HSE06 predicts that the S-Sr pair (S_O–Sr_Hf) in baddeleyite-type hafnium oxide (charge +1, spin 1/2, on the O site with 3 Hf at a mean 2.08 Å, about C1 symmetry, nucleus: O with 1 S at 2.03 Å and 3 Hf at 2.15 to 2.21 Å, 2.03 Å from the atom with the most spin) (remark: this charge is never the stable one) has a ¹⁷O principal hyperfine coupling constant (smallest in magnitude) of -14.8 MHz, a ¹⁷O HFC principal value Aii (second largest in magnitude) of -15.8 MHz, a ¹⁷O A-tensor eigenvalue of largest magnitude of -125 MHz and a core contribution to the ¹⁷O Fermi contact term of 30.8 MHz. HSE06 gives the Sc-vacancy pair (Sc_Zr–V_O) in monoclinic zirconia (P2₁/c) (charge 0, spin 1/2, on the O site with 3 Zr at a mean 2.09 Å, about C1 symmetry, nucleus: O with 4 Zr at 2.16 to 2.28 Å, 2.21 Å from the atom with the most spin) a ¹⁷O principal hyperfine coupling constant (smallest in magnitude) of -3.98 MHz, a ¹⁷O HFC principal value Aii (second largest in magnitude) of -4.11 MHz, a ¹⁷O A-tensor eigenvalue of largest magnitude of -7.78 MHz and a core contribution to the ¹⁷O Fermi contact term of 0.74 MHz. HSE06 gives the Ga-Zn pair (Ga_Al–Zn_Al) in α-alumina (charge +1, spin 1, about C1 symmetry, nucleus: O with 3 Al at 1.89 to 2.03 Å and 1 Zn at 2.23 Å, with the most spin) (remark: HSE06, which gave the structure, may spread the hole too far) a ¹⁷O principal hyperfine coupling constant (smallest in magnitude) of 29.4 MHz, a ¹⁷O HFC principal value Aii (second largest in magnitude) of 29.6 MHz, a ¹⁷O A-tensor eigenvalue of largest magnitude of -116 MHz and a core contribution to the ¹⁷O Fermi contact term of 41.0 MHz. HSE06 predicts that the La-Si pair (La_Zr–Si_Hf) in ordered Hf₀.₅Zr₀.₅O₂ (Pc) (polar orthorhombic phase, Hf and Zr in alternate (001) planes, charge 0, spin 1/2, about C1 symmetry, nucleus: O with 1 Si at 1.70 Å, 2 Zr at 2.27 to 2.41 Å and 1 Hf at 2.71 Å, 2.59 Å from the atom with the most spin) (remark: a lower, rearranged state exists) has a ¹⁷O principal hyperfine coupling constant (smallest in magnitude) of -0.34 MHz, a ¹⁷O HFC principal value Aii (second largest in magnitude) of -0.41 MHz, a ¹⁷O A-tensor eigenvalue of largest magnitude of -11.2 MHz and a core contribution to the ¹⁷O Fermi contact term of 2.77 MHz. HSE06 gives Be on Ga's site in beta-Ga2O3 (C2/m) (charge +1, spin 1, on the Ga site with 4 O at a mean 1.84 Å, about C1 symmetry, nucleus: O with 1 Be at 1.79 Å and 2 Ga at 2.15 to 2.18 Å, with the most spin) (remark: a lower, rearranged state exists) a ¹⁷O principal hyperfine coupling constant (smallest in magnitude) of 35.6 MHz, a ¹⁷O HFC principal value Aii (second largest in magnitude) of 40.3 MHz, a ¹⁷O A-tensor eigenvalue of largest magnitude of -160 MHz and a core contribution to the ¹⁷O Fermi contact term of 58.4 MHz. HSE06 gives Si-site Os in quartz (silica) (P3₂21) (charge -1, spin 3/2, about C2 symmetry, nucleus: O with 2 Si at 1.60 to 1.62 Å, 4.36 Å from the atom with the most spin, mean of 2 alike) a ¹⁷O principal hyperfine coupling constant (smallest in magnitude) of -0.25 MHz, a ¹⁷O HFC principal value Aii (second largest in magnitude) of -0.30 MHz, a ¹⁷O A-tensor eigenvalue of largest magnitude of -0.74 MHz and a core contribution to the ¹⁷O Fermi contact term of 0.03 MHz. HSE06 predicts that Mn on Ti's site in rutile TiO2 (P42/mnm) (charge -2, spin 5/2, about D2h symmetry, nucleus: O with 2 Ti at 1.85 to 1.88 Å and 1 Mn at 2.11 Å, 2.11 Å from the atom with the most spin, mean of 4 alike) has a ¹⁷O principal hyperfine coupling constant (smallest in magnitude) of -6.08 MHz, a ¹⁷O HFC principal value Aii (second largest in magnitude) of -6.13 MHz, a ¹⁷O A-tensor eigenvalue of largest magnitude of -8.50 MHz and a core contribution to the ¹⁷O Fermi contact term of 0.26 MHz. HSE06 predicts that the Al-P pair (Al_Si–P_Si) in hafnon (hafnium silicate) (charge +1, spin 1/2, about Cs symmetry, nucleus: O with 1 Si at 1.63 Å and 2 Hf at 2.12 to 2.27 Å, 2.81 Å from the atom with the most spin, mean of 2 alike) has a ¹⁷O principal hyperfine coupling constant (smallest in magnitude) of 0.48 MHz, a ¹⁷O HFC principal value Aii (second largest in magnitude) of 0.59 MHz, a ¹⁷O A-tensor eigenvalue of largest magnitude of -8.96 MHz and a core contribution to the ¹⁷O Fermi contact term of 2.38 MHz.